First-principles data

Crystal	Space group	Case	Theory	Remark	Result
cobalt monosilicide	P2_13	point defect Rh_Co	PBEsol + defect scattering theory	not checked against measurements; only the initial slope, as a whole at.% may add far less; may not be converged with the cell's size	residual resistivity per atomic percent in the dilute limit 7.70 μΩ cm per at.%
Ge vacancy near the interface of pseudomorphic Si0.5Ge0.5 on Si(001)	-	at a depth of 4.9 Å in the Si0.5Ge0.5 from interface 1, with 2 Ge + 2 Si as nearest neighbors	HISS	one site in one model; shallow levels aren't counted	thermodynamically stable charge state for E_F at the Si0.5Ge0.5 valence band maximum 0.00 e; lowest-energy charge state with the Fermi level at the Si0.5Ge0.5 CBM -2 e
low-cristobalite SiO2 (101) facet terminated by single silanols at 4.9/nm²	-	C atom (in C4H8O; bonded to 3 H and C) of reacted butanal (turned into C4H9O2 (with OH from the slab, on Si)), coverage 0.61 × 10¹⁴ cm⁻²	r2SCAN ΔSCF on r2SCAN+rVV10 geometries	its lab check passed, but had no case like this; other products may be lower	C 1s BE (vs. E_vac of the adsorbate-free surface, one-point calibration to experiment) 290.13 eV
Mo	Im-3m	F migration by the interstitial mechanism, path: the lowest for long-range travel	r2SCAN meta-GGA	-	E_m 0.23 eV
S substituting for Cu at the metastable form of the coincidence interface of Al-terminated θ-CuAl2(001) with N-terminated WC-type TaN(0001)	-	solute coverage 1 atom per 1.08 nm², 3:15 coincidence cell, 15° rotation, TaN strained 0.1% and -3.7%	r2SCAN meta-GGA	this method missed its lab check; an idealized interface, with no sites tried inside the TaN; the clean interface may be only metastable; a lower structure may exist; the fracture surfaces are metastable; a lower, rearranged form isn't counted; the conductor would break within itself first	ΔW_sep per solute atom (Rice-Wang), solute on the CuAl2 fracture surface, negative for embrittlement -0.95 eV; change in ideal work of separation per unit area on solute segregation, solute remaining on the CuAl2 surface -0.14 J/m²
an isolated pair of neutral Ge and Mo atoms	-	lowest electronic state found, relative to the separate atoms	scalar-relativistic CCSD(T)	not checked against measurements	interaction potential at an internuclear distance of 1.6 Å 9.138 eV; interaction potential at an internuclear distance of 1.8 Å 2.100 eV; interaction potential at an internuclear distance of 2 Å -0.652 eV; interaction potential at an internuclear distance of 2.2 Å -1.449 eV
the gas-phase dissociation MoMeCl5 → MoMeCl4 + Cl	-	-	ωB97M-V//ωB97X-D3(BJ)	not checked against measurements	bond cleavage energy at 0 K 1.08 eV
wurtzite-phase Al0.67Sc0.33N in which arsenic occupies 4.17% of the anion positions	-	zero stress, single Al32Sc16N46As2 SQS, monodomain state	r2SCAN meta-GGA	not checked against measurements	elastic constant C11 297 GPa; elastic constant C12 142 GPa; elastic constant C13 115 GPa; elastic constant C33 241 GPa; elastic constant C44 92 GPa
gas-phase reaction Rh(allyl)(CO)3 → Rh(CO)3 + allyl	-	-	PBE0-D3(BJ)	not checked against measurements	DH_298 (bond dissociation enthalpy) 218.2 kJ/mol; entropy change of the reaction at 298 K and 1 bar 194 J/(mol K)
dissociative ionization of gaseous SnHI2 into SnI2 + H⁺ + 2 e⁻ by electron impact	-	-	ωB97M-V//ωB97X-D3(BJ)	not checked against measurements	reaction threshold energy from thermochemistry at 0 K 14.70 eV
an antiparallel bilayer of SnS2 sliding from AbC AcB to AbC BaC stacking	-	at +4% biaxial strain, sites lettered from the bottom, anions in capitals	r2SCAN+rVV10	not checked against measurements	shear DW energy (FK model) 0.724 eV/nm; tensile domain-wall energy per unit length in the FK model 1.158 eV/nm; FK-model width of a tensile domain boundary 4.99 nm
amorphous HfO2 with 6.7×10¹⁴ OH/cm²	-	reaction O-H* + Hf(MeCp)2Me(OMe) → O-Hf(MeCp)2Me* + MeOH (Hf(MeCp)2Me(OMe) = methoxo(methyl)bis(methylcyclopentadienyl)hafnium) at a full inhibitor layer of aniline (bound by aniline + OH* → C6H6N* + H2O; 4.2 per nm²), less one molecule per cell,, 1.19 nm² supercell, gas pressure 10 Pa	transition-state theory on optB88-vdW//r2SCAN+rVV10	not checked against measurements; a surface atom is drawn up, over an unknown barrier; an unconfirmed saddle; one patch of a glass that a learned potential made; with estimated vibrations	log10 of the net turnover frequency in s⁻¹ at 150 °C, neglecting competing reactions -15.1; log10 of the net turnover frequency in s⁻¹ at 250 °C, neglecting competing reactions -13.0; log10 of the net turnover frequency in s⁻¹ at 350 °C, neglecting competing reactions -11.6
Ge (Fd-3m) with Sn on 1.85% of the Ge sites (8.1×10²⁰ cm⁻³)	-	periodic array of neutral dopants, at the undoped r2SCAN lattice	r2SCAN meta-GGA	-	average linear lattice strain if the cell were allowed to relax 0.303 %; dopant-induced linear strain normalized to dopant density 3.75 Å^3
a-In–Ga–Zn–O with cation ratio In:Ga:Zn = 5:1:3	-	O atom (bonded to 2 In and 2 Zn; to 1 In and 2 Zn without the defect; 3.98 Å from the defect) at interstitial H (charge +1; as a hydroxyl; nearest metals In at 2.5 Å, In at 2.6 Å, In at 2.7 Å, In at 2.7 Å and In at 3.0 Å)	r2SCAN meta-GGA	such values missed their lab check; a learned potential made the glass	C_Q(¹⁷O) -4.13 MHz; asymmetry parameter η of the electric field gradient tensor 0.29
a-InGaZnO4 at a low density of 5.24 g/cm³	-	Ga atom (neighbours O at 1.80, 1.85, 1.86 and 1.87 Å; nearest metal Zn at 2.98 Å; 2.5 Å from the defect) at interstitial H (charge +1; as a hydroxyl; nearest metals Ga at 2.4 Å, Ga at 2.5 Å, Zn at 2.9 Å, Zn at 3.1 Å and Ga at 3.2 Å)	HSE06 ΔSCF on r2SCAN geometries	not checked against measurements; a learned potential made the glass; without the cell's charged background, about 0.2 eV higher per unit of positive charge	Ga 2p core-level binding energy shift relative to the Ga average in the defect-free film 0.15 eV
gaseous Os(OH)4	-	name: tetrahydroxoosmium	PBE0-D3(BJ)//ωB97X-D3(BJ)	not checked against measurements	anion vertical detachment energy 2.62 eV
fluorinated α-Al2O3(0001) (15.3 bridging F/nm²) with adsorbed N2H4	-	molecularly adsorbed at 0.73 per nm²	r2SCAN+rVV10	not checked against measurements	adsorption energy, defined as E(adsorbate/surface) − E(surface) − E(free adsorbate) -0.28 eV
gas-phase electron-impact dissociative ionization e + TaH2Cl → TaHCl⁺ + H + 2e	-	-	B2GP-PLYP-D3(BJ)//ωB97X-D3(BJ)	not checked against measurements	reaction threshold energy from thermochemistry at 0 K 10.59 eV
reaction Ti(CH3CH(CH3)OH)N* → TiN* + CH3CH(CH3)OH* on N/Ti-terminated TiN(100)	-	-	rev-vdW-DF2	this method missed its lab check	activation barrier relative to the adsorbed reactant 0.47 eV
bare W(100)	-	one impact of a neutral 15 eV He atom, incident along the normal, on a line that passes 1.86 Å from W at the top and 1.99 Å from W at the top, slab at 0 K, at the moment of the greatest force on the projectile	r2SCAN meta-GGA	not checked against measurements; one trajectory, not a mean	potential energy V (zero for the slab at rest with the projectile far away) 14.08 eV
amorphous Si3N4 with 4.3 NH2 and 4.3 NH per nm²	-	reaction [C2H3O2]* + Mo(CO)6 → [C2H3O2]Mo(CO)5* + CO at a full inhibitor layer of acetic acid (bound by AcOH + NH2* → C2H3O2* + NH3; 4.3 per nm²), less one molecule per cell,, 1.16 nm² cell, gas at 10 Pa	transition-state theory on rev-vdW-DF2//r2SCAN+rVV10	not checked against measurements; its edge-sharing tetrahedra may be unusually reactive; one patch of a glass that a learned potential made; the slab has a lower form; with estimated vibrations	log10 of the net turnover frequency in s⁻¹ at 150 °C, neglecting competing reactions -9.1; log10 of the net turnover frequency in s⁻¹ at 250 °C, neglecting competing reactions -7.3; log10 of the net turnover frequency in s⁻¹ at 350 °C, neglecting competing reactions -6.1
Cu3Al	Pmmn	r²SCAN meta-GGA geometry, axes labelled b, c, a from longest to shortest	HSE06 + Boltzmann transport with a constant mean free path	the same calculation in r2SCAN missed its lab check	ordinary Hall effect (OHE) coefficient in a weak a-axis magnetic field at 295 K (negative for electrons) 0.496 ×10⁻¹⁰ m³/C; low-field ordinary Hall constant at 295 K for a field applied along the b direction (positive if hole-like) 0.443 ×10⁻¹⁰ m³/C; ordinary weak-field Hall coefficient at 295 K with the field along the c axis (negative for electron-like carriers) 0.400 ×10⁻¹⁰ m³/C; directional mean of the ordinary Hall coefficient for ω_cτ ≪ 1 at 295 K (R_H < 0 for electrons) 0.446 ×10⁻¹⁰ m³/C
gas-phase reaction BiH2(OH) → BiH2 + OH	-	-	CCSD(T)//PBE0-D3(BJ)	not checked against measurements	DH_298 (bond dissociation enthalpy) 278.0 kJ/mol
amorphous oxide of In and Zn in the atomic ratio 1:1	-	O atom (neighbours Zn at 1.99 Å (which has 4 O), Zn at 2.01 Å (4 O), Zn at 2.02 Å (3 O), In at 2.16 Å (6 O); 2.89 Å from the defect) at an O vacancy (charge +1; the missing O was bonded to 1 In and 2 Zn; nearest metals Zn at 1.7 Å, Zn at 1.9 Å, In at 2.4 Å, In at 3.4 Å and Zn at 3.6 Å)	HSE06 on r2SCAN geometries	not checked against measurements; a learned potential made the glass; it may ionize in a larger cell; this form is never the stable one in HSE06	isotropic hyperfine interaction constant of the ¹⁷O nucleus -31.8 MHz; ¹⁷O hyperfine principal value (smallest in magnitude) -25.9 MHz; principal ¹⁷O hyperfine coupling constant of intermediate magnitude -26.1 MHz; principal ¹⁷O hyperfine coupling constant of largest magnitude -43.3 MHz